When a 2D slab of BiSb3S6 is calculated with PBEsol, the electron affinity χ is 5.2 eV.
We ran LDA on a 2D slab of Sb2SeTe2 (remark: doubtful) and found that its electron affinity χ is 4.3 eV.
We ran r2SCAN on a 2D slab of Ge2MoCrTe6 and found that its electron affinity χ is 4.8 eV.
We ran HSE06 on a 2D slab of molybdenum diselenide (MoSe2) (using the MoS2 cell parameters) and found that its electron affinity χ is 3.6 eV.
We ran PBE+D4 on a 2D slab of BiInSe3 (remark: doubtful) and found that its electron affinity χ is 5.0 eV.
We ran PBEsol+SOC on a 2D slab of germanium selenide (GeSe) and found that its electron affinity χ is 3.5 eV.
We ran PBEsol on a 2D slab of Mo2SSe3 (+3.2% uniaxial strain along the shortest lattice vector) (remark: doubtful) and found that its electron affinity χ is 3.9 eV.
We ran LDA on a 2D slab of GeCrTe3 (in-plane εxx = εyy = +3.6%) and found that its electron affinity χ is 4.9 eV.
We ran PBEsol+D3 on a 2D slab of bismuth chloride (BiCl3) (in-plane εxx = εyy = -1.2%) and found that its electron affinity χ is 4.2 eV.
We ran PBEsol on a 2D slab of arsenic trisulfide (As2S3) (uniaxial strain εyy = -1%, y in-plane and ⊥ shortest lattice vector) and found that its electron affinity χ is 3.5 eV.
We ran PBEsol on a sheet of GeTe (+1% biaxial strain in its plane) and found that its electron affinity χ is 3.5 eV.
When a 2D slab of ZrSSe (in-plane εxx = εyy = +1.6%) is calculated with PBEsol (remark: doubtful), the electron affinity χ is 5.1 eV.
When a 2D slab of molybdenum ditelluride (MoTe2) is calculated with HSE06, the electron affinity χ is 3.5 eV.
When a 2D slab of GeSb2Se4 is calculated with r2SCAN (remark: doubtful), the electron affinity χ is 5.7 eV.
We ran LDA on a sheet of GaTe (+1.2% biaxial strain in its plane) and found that its electron affinity χ is 4.0 eV.
We ran r2SCAN on a sheet of Pb2TeSe (remark: doubtful) and found that its electron affinity χ is 3.2 eV.
We ran PBE+D4+U on a 2D slab of zinc oxide (ZnO) (in-plane εxx = εyy = +1.5%) and found that its electron affinity χ is 3.4 eV.
When a 2D slab of titanium nitride iodide (TiNI) is calculated with MS2, the electron affinity χ is 5.3 eV.
When a sheet of W3S4Se2 (+3% uniaxial strain along a shortest lattice vector) is calculated with PBE (remark: doubtful), the electron affinity χ is 3.5 eV.
When a 2D slab of GeSc2Se2Te2 is calculated with PW91 (remark: doubtful), the electron affinity χ is 5.0 eV.
We ran HSEsol on a sheet of SnPtS2Se2 (remark: doubtful) and found that its electron affinity χ is 4.9 eV.
We ran PBE on a 2D slab of MoSSe (in-plane εxx = εyy = +1%) (remark: doubtful) and found that its electron affinity χ is 3.8 eV.
We ran HSEsol on a 2D slab of InGaSe2 (remark: doubtful) and found that its electron affinity χ is 4.3 eV.
When a 2D slab of HfZrS2Se2 (in-plane εxx = εyy = -1.5%) is calculated with PBE0@PBE, the electron affinity χ is 4.5 eV.
When a sheet of FeGaO2Br2 (on the lattice of FeGaO2Cl2) is calculated with HSE06 (remark: doubtful), the electron affinity χ is 4.7 eV.
When a 2D slab of NiSnO2Cl2 (-0.75% uniaxial strain along the shortest lattice vector) is calculated with HSEsol (remark: doubtful), the electron affinity χ is 4.0 eV.
We ran RPBE on a 2D slab of PbSnS2 (in-plane εxx = εyy = +1.5%) (remark: doubtful) and found that its electron affinity χ is 3.4 eV.
When a sheet of Al4TeSe2S (+1.5% biaxial strain in its plane) is calculated with HSE06@PBE (remark: doubtful), the electron affinity χ is 3.7 eV.
We ran PBEsol on a 2D slab of zirconium triselenide (ZrSe3) (in-plane εxx = εyy = +1.6%) and found that its electron affinity χ is 4.9 eV.
When a 2D slab of tin(II) iodide (SnI2) is calculated with PBE, the electron affinity χ is 4.0 eV.
We ran WC on a 2D slab of ScBiSb2Se6 (remark: doubtful) and found that its electron affinity χ is 5.1 eV.
We ran r2SCAN+D4 on a 2D slab of Bi2AsSb3Se4Te5 (remark: doubtful) and found that its electron affinity χ is 4.3 eV.